Compound & Symmetry & Method & Result \\
\hline
Nb₂MoCr & P4/mmm & DFT (r2SCAN) & logarithmic volume derivative of the magnetic moment 6.84; inverse volume compressibility 174 GPa \\
CuNiSbS₄ & Imma & DFT (r2SCAN) & B0 86 GPa \\
Zr2NiPd3Al2 & P3m1 & DFT (r2SCAN) & formation energy -0.8 eV/atom \\
Tl₃(B₁₂H₁₂)Cl & R3̄m & r²SCAN + spin-orbit coupling & spin splitting of the valence band 0.00 meV; valence-band spin-splitting constant 0.00 eV Å; spin splitting ΔCB 0.00 meV; spin-splitting coefficient αCB 0.00 eV Å \\
PdInSn₃ & C2/m & DFT (r2SCAN) & formation energy -0.1 eV/atom \\
Ti₂CoCu & Fm3̄m & DFT (r2SCAN) & ε2^inter(3 eV) 18; ε2^inter(5 eV) 8.4 \\
K2OsBr4Cl2 & C2/m & hybrid DFT (HSE06) & theoretical minimum direct band gap 1.58 eV \\
TiGeSe₃ & P1̄ & r²SCAN+rVV10 & modulus of rigidity 21.4 GPa; Young's modulus E 53.6 GPa; Poisson's ratio 0.25; density 5.15 g/cm3; inverse volume compressibility 29.8 GPa; universal anisotropy 3.3 \\